Computed values

r2SCAN run on InGa3Al4N2P6 [Cm] finished: cell volume per atom = 18.8 A^3/atom
PBEsol run on CsPbSiO3F [P-6m2] finished: E_form = -2.04 eV per atom
PBEsol run on Ca2AlCrF10 [P-1] finished: net spin moment = 0.21 Bohr magnetons per atom
r2SCAN+D3(BJ) run on Ti2S3Te [P3m1] finished: E_form = -1.40 eV per atom
SevenNet-l3i5 (machine-learned potential) run on Ba2NbIrO6 [Fm-3m] finished: polycrystalline longitudinal sound velocity = 5.644 km/s, transverse elastic wave velocity in the polycrystal = 2.954 km/s, elastic-constant Debye temperature TD = 409.4 K
PBEsol run on CaMnF6 [P312] (remark: without LO-TO splitting) finished: top zone-centre optical mode = 614 cm⁻¹
AM05 run on TaAu3 [Pmmn] (remark: doubtful: it includes the strain energy of another functional's geometry) finished: E_form = -0.05 eV per atom
r2SCAN+rVV10 run on HfSi4C3Ge2 [Imm2] finished: E_form = 0.08 eV per atom